| compound | symmetry | method | result |
|---|---|---|---|
| C13H9FN4O4 | P-1, triclinic | r²SCAN+rVV10 | EFG Vzz (F) 27.1 ×10²¹ V/m²; quadrupole asymmetry parameter for fluorine 0.19 |
| Ba2PtO4 | I41/acd | DFT-r2SCAN | EFG Vzz (Ba) 6.38 ×10²¹ V/m²; quadrupole asymmetry parameter for barium 0.35; magnitude of CQ(Ba) 36.4 MHz; highest Ba NQR frequency 18.6 MHz |
| CsLiSr2I6 | R3, rhombohedral | r²SCAN+rVV10 | EFG Vzz (Cs) 5.02 ×10²¹ V/m²; quadrupole asymmetry parameter for cesium 0.00; magnitude of CQ(Cs) 0.417 MHz; highest Cs NQR frequency 0.089 MHz; EFG Vzz (Li) 0.00 ×10²¹ V/m² |
| Tl3CeAc2Te6 | C2/m | r²SCAN+rVV10 | EFG Vzz (Ac) 3.99 ×10²¹ V/m²; quadrupole asymmetry parameter for actinium 0.16 |